Calculated properties

Cs3AsTe3 (R3m) by r2SCAN+rVV10 -> mass per unit volume 4.65 g/cc, energy relative to competing phases 40 meV/atom, energy of cohesion 2.76 eV/atom
SrHfSnS4 (Pnma) by r2SCAN+rVV10 -> mass per unit volume 5.28 g/cc, energy relative to competing phases 26 meV/atom, energy of cohesion 5.12 eV/atom
tetragonal Ag2InBSe4 (I-4, No. 82) by r²SCAN -> mass per unit volume 5.81 g/cc, energy relative to competing phases 32 meV/atom, energy of cohesion 3.38 eV/atom
orthorhombic Pr2GaAl2Ge (Pmm2, No. 25) by r²SCAN -> mass per unit volume 5.68 g/cc, energy relative to competing phases 33 meV/atom, D(EF) 0.33 per eV per atom
monoclinic ordered MnGe0.25Si0.75 (P21, No. 4) by r²SCAN -> mass per unit volume 6.40 g/cc, energy relative to competing phases 67 meV/atom, energy of cohesion 4.10 eV/atom, D(EF) 0.29 per eV per atom
orthorhombic ordered In0.5Al0.5P (Pmn21, No. 31) by r2SCAN+rVV10 -> mass per unit volume 3.71 g/cc, energy relative to competing phases 10 meV/atom, energy of cohesion 3.90 eV/atom
rhombohedral La8Mg2P3S6 (R-3m, No. 166) by GGA-PBEsol -> mass per unit volume 5.27 g/cc, energy relative to competing phases 12 meV/atom, D(EF) 0.45 per eV per atom
monoclinic Cs4CoTiO6 (C2/m, No. 12) by r2SCAN+U -> mass per unit volume 4.58 g/cc, energy relative to competing phases 14 meV/atom
cubic Mg3NiO4 (Pm-3m, No. 221) by r2SCAN+U+rVV10 -> mass per unit volume 4.41 g/cc, energy relative to competing phases -5 meV/atom
monoclinic AgIn(SeO4)2 (C2/m, No. 12) by r²SCAN -> mass per unit volume 4.82 g/cc, energy relative to competing phases 1 meV/atom, energy of cohesion 3.64 eV/atom
BiAuTe3 (R3m) by r2SCAN+D4 -> mass per unit volume 9.06 g/cc, energy relative to competing phases 106 meV/atom, D(EF) 0.65 per eV per atom
trigonal K2Pt2Ge (P-3m1, No. 164) by r²SCAN -> mass per unit volume 5.28 g/cc, energy relative to competing phases 75 meV/atom, energy of cohesion 3.71 eV/atom, D(EF) 0.45 per eV per atom
Heusler LaAu2In (Fm-3m) by r²SCAN -> mass per unit volume 11.52 g/cc, energy of cohesion 4.06 eV/atom, D(EF) 0.443 per eV per atom
monoclinic SbOSe (C2/m, No. 12) by r2SCAN+rVV10 -> mass per unit volume 5.28 g/cc, energy relative to competing phases 156 meV/atom, energy of cohesion 3.50 eV/atom
trigonal Ga4Hf4N4S3 (P-3m1, No. 164) by r2SCAN+rVV10 -> mass per unit volume 7.80 g/cc, energy relative to competing phases 110 meV/atom, energy of cohesion 5.85 eV/atom, D(EF) 0.10 per eV per atom
PtTiO4 (Cmmm) by r²SCAN -> mass per unit volume 7.96 g/cc, energy relative to competing phases 14 meV/atom, energy of cohesion 5.58 eV/atom